Computed values

an O vacancy near the interface of amorphous HfO2 on amorphous In3GaZn2O8 (5.5 Å into the amorphous In3GaZn2O8 from interface 2, at a site bonded to 1 Ga + 1 In + 1 Zn) was studied in DFT (r2SCAN) (remark: one site in one model; one charge is only metastable; the glass itself may hold the carrier; a nearby site is lower; a lower state of another sort isn't counted; not converged with the cell's size; a lower structure may be missing; the same calculation in HSE06 missed its lab check), where its defect level (+2/+1) above E$_{V}$ of a-In$_{3}$GaZn$_{2}$O$_{8}$ equals 1.85 eV and its defect level (+2/0) above E$_{V}$ of a-In$_{3}$GaZn$_{2}$O$_{8}$ equals 1.63 eV.